We ran r2SCAN+rVV10 on VTi2WSe8 (Cmm2) (remark: doubtful: it includes the strain energy of another functional's geometry) and found that its ΔE_f is -0.80 eV per atom.
When CdCl2-type nickelous iodide is calculated with PET-OMat-S (machine-learned potential) (remark: not the ground state; doubtful: it includes the strain energy of another functional's geometry), the ΔE_f is -0.25 eV per atom. When NiI2 (R-3m) is measured, the formation enthalpy is -23 kcal/mol, or -0.332 eV/atom (CdCl2 type, 298 K).